At the DD-RSH-CAM level, the Ce<sub>W</sub> defect in 2H-Se<sub>2</sub>W (remark: not checked against measurements) shows a zero-phonon line for electron capture in charge state -1 of 0.80 eV, a Franck-Condon shift d<sub>FC</sub> for capture of an electron by a center of charge -1 of 0.05 eV, a vertical emission energy for radiative electron capture by the -1 state of 0.74 eV and a 300 K emission peak width (FWHM) for capture of a CBM electron by the -1 charge state of 0.13 eV.

According to a collision-limit estimate on PBE0-D3(BJ), the gas-phase reaction ZnCl(SH) → ZnCl + SH (remark: not checked against measurements) has a log10 of an upper bound on the high-pressure rate constant in s⁻¹ at 200 °C of -20.7, a log10 of an upper bound on the high-pressure rate constant in s⁻¹ at 300 °C of -14.1 and a log10 of an upper bound on the high-pressure rate constant in s⁻¹ at 400 °C of -9.5.